First-principles data

RuCp2 adsorbed on bare Ge(100), with buckled dimers (p(2×2)), coverage 0.78 per nm², intact | r2SCAN+rVV10 (remark: partly dissociated, with a bond stretched by over 18%) | d_min(Ru_ads-Ge_surf): 2.51 angstrom | d_min(C_ads-Ge_surf): 1.97 angstrom | largest-magnitude change in Ru-C bond length on adsorption (signed): 0.674 angstrom | largest Δr(C–C) upon adsorption: 0.092 angstrom | largest-magnitude change in C-H bond length on adsorption (signed): 0.023 angstrom